Simulation summary

When CoCu (Amm2) is calculated with r2SCAN meta-GGA, the lowest optical phonon at the zone centre (negative if imaginary) is -134.5 cm⁻¹.
We ran DFT (PBEsol) on CdZn3S3Te (P3m1) and found that its shear modulus (Hill average) is 25.06 GPa, its Young's modulus (Hill average) is 66.44 GPa, its elastic constant C11 is 97.01 GPa, its elastic constant C12 is 47.12 GPa and its elastic constant C13 is 40.76 GPa.